Computed values

- orthorhombic FeIr6Ga5 (Immm, orthorhombic): r²SCAN mean Bader charge on iron atoms 0.88 e, mean Bader charge on iridium atoms -0.88 e, mean Bader charge on gallium atoms 0.89 e
- tetragonal NbMnIr2 (P4/mmm, tetragonal): r²SCAN mean Bader charge on niobium atoms 1.49 e, mean Bader charge on manganese atoms 0.73 e, mean Bader charge on iridium atoms -1.11 e